Simulation summary

r2SCAN+rVV10 run on orthorhombic Sr5Si2As6 (space group Pbam, orthorhombic) finished: DOS(EF) = 0.018 per eV per atom
r2SCAN run on tetragonal Zr2TiAu (space group P42/mmc, tetragonal) finished: Zr 4d projected DOS at the Fermi level (states/eV per Zr atom) = 0.76, Ti 3d projected DOS at the Fermi level (states/eV per Ti atom) = 1.11, Au 5d projected DOS at the Fermi level (states/eV per Au atom) = 0.12
r2SCAN+rVV10 run on FrFeP (space group C2/m) finished: computed band gap including spin-orbit coupling = 0.00 eV
r2SCAN run on tetragonal CrFe2Ni9 (space group P4/mmm, tetragonal) finished: d ln μ/d ln V of the magnetic moment μ = 1.04, bulk modulus = 195 GPa
r2SCAN run on rhombohedral In6Bi (space group R-3, rhombohedral) finished: volume per atom = 27.8 Å3/atom
r2SCAN run on orthorhombic AgZn2Ga3 (space group Fddd, orthorhombic) finished: L* = 90, a* (CIELAB colour) = 0.00, CIELAB b* = 0.00, metric chroma C*ab = 0.00
r2SCAN run on orthorhombic Ca3AgGe3 (space group Cmcm, orthorhombic) finished: plasma frequency ωp = 2.56 eV, Fermi velocity vF (rms) = 6.30 ×10⁵ m/s, product of electrical resistivity ρ and carrier mean free path λ = 47.7 ×10⁻¹⁶ Ω m², minimum plasma frequency = 0.69 eV, maximum plasma energy ħω_p = 3.87 eV, ρλ product along the best axis = 20.8 ×10⁻¹⁶ Ω m²
r2SCAN run on triclinic TlPuHF6 (space group P1, triclinic) finished: effective DOS Nv (T = 300 K) = 1.9e+20 per cm³, separation of the two highest valence bands in the VBM spin channel = 0.14 eV, ΔE to VB top of opposite spin = 0.74 eV